* the reaction CH3OH* → CH2OH* + H* on Ir(111) precovered with 3.9 CO per nm², 1.03 nm² cell: harmonic transition-state theory on RPBE//rev-vdW-DF2 log10 of the reverse rate constant in s⁻¹ at 300 °C, per site at unit coverages 6.0
* initially bare HfN(100), after adsorbing 19.6 F per nm², reaction 1/2 F2(g) → F(surface), 0.81 nm² cell: r²SCAN+rVV10 (remark: not checked against measurements; a rebuilt layer, which a real surface needn't reach; the slab may be too thin) avg. reaction energy, zero to current coverage -4.85 eV, incremental reaction energy, averaged from 14.7 per nm² up to this coverage -4.26 eV
* wurtzite AlN (space group P63mc), B on Al's site next to O on N's site, charge 0, Cs symmetry, atom: the defect's O, with 3 Al as neighbours: r²SCAN ωE (stiffest axis, all other atoms clamped) 615 cm^-1, Einstein wavenumber along the intermediate principal axis (all other atoms fixed) 591 cm^-1, single-atom vibrational frequency in the softest direction with all other atoms frozen 377 cm^-1
* reaction Ru(C6H6)(chd)* → Ru(cyclo[CH2CHCHCHCHCH])(C6H6)* + H* on Ru(10-15), chd: 1,3-cyclohexadiene: harmonic transition-state theory on r²SCAN+rVV10//rev-vdW-DF2 (remark: the same calculation in rev-vdW-DF2 missed its lab check on barriers; an adsorbate's ring lies on the surface, and has nearly left its metal; DFT didn't follow the whole path) log10 of the rate constant of the forward reaction in s⁻¹ at 200 °C 8.8, log10 of the rate constant of the forward reaction in s⁻¹ at 300 °C 9.5, log10 of the rate constant of the forward reaction in s⁻¹ at 400 °C 9.9, log10 of the reverse rate constant in s⁻¹ at 300 °C, per site at unit coverages -9.7